Calculated properties

Compound  Case  Method  Remark  Result
clean Si(100)-p(2×2) with buckled dimers  O atom (in CO; bonded to C) of reacted W(CO)6 (split into C5O5W (on Si) and CO (on Si)), surface coverage 0.85 nm⁻²  PBEsol ΔSCF on r2SCAN+rVV10 geometries  its lab check passed, but had no case like this; other products may be lower; less sure, as electrons probably drifted into a level that the hole pulls down  oxygen 1s ionisation energy referred to the adsorbate-free surface's vacuum level after calibration against a single measured line 538.32 eV
hydroxylated wurtzite ZnO(0001), with 5.6 bridging OH per nm²  surface O atom (bonded to H and 2 Zn; accepting an H bond from O; 0.2 Å above the adsorbate-free surface's top heavy atom) beside reacted EtSH (split into C2H5S (on Zn) and H (on O)), coverage 0.92 per nm²  r2SCAN ΔSCF on r2SCAN+rVV10 geometries  its lab check passed, but had no case like this; the slab has an unscreened polarization field; the slab's own field lowers the top's lines by roughly 0.2 eV against the substrate's; other products may be lower  oxygen 1s ionisation energy referred to the adsorbate-free surface's vacuum level after calibration against a single measured line 534.80 eV; O 1s relative binding energy (substrate line set to zero) 1.52 eV; O 1s core-level shift excluding final-state screening, relative to the same line of the substrate 0.45 eV
ruthenium (0001) bearing a complete H adlayer in the fcc positions  O atom (in C9H24NO3Si, which has no bond to the surface; bonded to C and Si; one of 3 alike) of reacted (3-aminopropyl)triethoxysilane (turned into C9H24NO3Si (with H from the slab, with no bond to the surface)), surface coverage 0.63 nm⁻²  r2SCAN ΔSCF on r2SCAN+rVV10 geometries  its lab check passed, but had no case like this; other products may be lower; the hole is probably overscreened in this small cell  O 1s XPS peak position on a Fermi-referenced binding-energy scale calibrated with one measured line 533.42 eV
0.5 ML O(3-fold hollow)/Mo(110)-(2×1)  O atom (in C2F3O2; bonded to C) of reacted CF3COOH (split into C2F3O2 (on Mo) and H (on Mo)), surface coverage 0.89 nm⁻²  PBEsol ΔSCF on r2SCAN+rVV10 geometries  its lab check passed, but had no case like this; other products may be lower  O 1s XPS peak position on a Fermi-referenced binding-energy scale calibrated with one measured line 531.34 eV